## ferroelectric LN, H incorporated on the O sublattice
r2SCAN with HSE06 band edges results
remark: the host's gap is unsure; this method missed its lab check
(3+/+) transition level above the valence band: 3.04 eV
(3+/+) transition level below the conduction band: 2.00 eV